{"formula": "MoW₃Se₄S₄", "sg": "#156", "xc": "r2SCAN+rVV10 and r2SCAN", "remark": "signs depend on the cell's orientation", "piezoelectric coefficient d15 [pC/N]": 0.0, "piezoelectric coefficient d22 [pC/N]": 0.3, "piezoelectric coefficient d31 [pC/N]": 0.0, "piezoelectric coefficient d33 [pC/N]": 0.0}
{"formula": "MgMn5O7F", "sg": "R3m", "xc": "r2SCAN+U and HSE06", "remark": "signs depend on the cell's orientation", "piezoelectric coefficient d15 [pC/N]": -5.1, "piezoelectric coefficient d22 [pC/N]": -1.5, "piezoelectric coefficient d31 [pC/N]": 0.1, "piezoelectric coefficient d33 [pC/N]": -0.9}
{"formula": "GaYSr₂S₅", "sg": "#36", "xc": "r²SCAN", "remark": "signs depend on the cell's orientation", "piezoelectric coefficient d15 [pC/N]": 3.0, "piezoelectric coefficient d24 [pC/N]": 0.1, "piezoelectric coefficient d31 [pC/N]": 0.5, "piezoelectric coefficient d32 [pC/N]": 6.8, "piezoelectric coefficient d33 [pC/N]": -5.5}
{"formula": "RuLaCa₂O₆", "sg": "#7", "xc": "r2SCAN and HSE06", "remark": "signs depend on the cell's orientation", "piezoelectric coefficient d31 [pC/N]": -1.7, "piezoelectric coefficient d32 [pC/N]": 2.1, "piezoelectric coefficient d33 [pC/N]": -0.3, "piezoelectric coefficient d35 [pC/N]": -5.5}